First-principles data

With r2SCAN, we obtain for Pd4Sr2Sb3P (P-4m2) a Vzz(Sr) of -0.38 ×10²¹ V/m², an asymmetry parameter η of the Sr EFG tensor of 0.50, a magnitude of the Sr quadrupole coupling constant of 2.80 MHz, a highest nuclear quadrupole resonance frequency of strontium of 0.457 MHz, a Vzz(P) of -4.83 ×10²¹ V/m² and an asymmetry parameter η of the P EFG tensor of 0.00.

With r2SCAN, we obtain for AuNb (P4/mmm) a Vzz(Nb) of 4.90 ×10²¹ V/m², an asymmetry parameter η of the Nb EFG tensor of 0.00, a magnitude of the Nb quadrupole coupling constant of 37.9 MHz and a highest nuclear quadrupole resonance frequency of niobium of 6.31 MHz.

Calculations on Cu3MnSe2S2 (C2) with r2SCAN yield a Vzz(S) of 0.26 ×10²¹ V/m², an asymmetry parameter η of the S EFG tensor of 0.63, a magnitude of the S quadrupole coupling constant of 0.433 MHz and a highest nuclear quadrupole resonance frequency of sulfur of 0.231 MHz.

Calculations on PdGeTeO6 (P-31c) with r2SCAN yield a Vzz(O) of -12.3 ×10²¹ V/m², an asymmetry parameter η of the O EFG tensor of 0.56, a magnitude of the O quadrupole coupling constant of 7.60 MHz and a highest nuclear quadrupole resonance frequency of oxygen of 2.16 MHz.

Calculations on Ni3VMg2Sb3 (Cc) with r2SCAN yield a Vzz(V) of -1.14 ×10²¹ V/m², an asymmetry parameter η of the V EFG tensor of 0.40, a magnitude of the V quadrupole coupling constant of 1.43 MHz and a highest nuclear quadrupole resonance frequency of vanadium of 0.301 MHz.

With r2SCAN, we obtain for VIr3In2 (P4/mmm) a Vzz(V) of 1.58 ×10²¹ V/m², an asymmetry parameter η of the V EFG tensor of 0.00, a magnitude of the V quadrupole coupling constant of 1.99 MHz, a highest nuclear quadrupole resonance frequency of vanadium of 0.427 MHz, a Vzz(In) of -6.20 ×10²¹ V/m² and an asymmetry parameter η of the In EFG tensor of 0.00.

With r2SCAN, we obtain for Al3FeV12 (Pmmm) a Vzz(Fe) of 0.32 ×10²¹ V/m² and an asymmetry parameter η of the Fe EFG tensor of 0.78.

With r2SCAN, we obtain for Ru2Y2Si (C2/c) a Vzz(Y) of 9.69 ×10²¹ V/m², an asymmetry parameter η of the Y EFG tensor of 0.93, a Vzz(Ru) of -13.3 ×10²¹ V/m², an asymmetry parameter η of the Ru EFG tensor of 0.53, a magnitude of the Ru quadrupole coupling constant of 148 MHz and a highest nuclear quadrupole resonance frequency of ruthenium of 42.4 MHz.